Crystal & Space group & Theory & Cell volume per atom [A^3/atom] \\
\hline
Ti₃PbN & Pm3̄m, cubic & DFT (r2SCAN) & 15.2 \\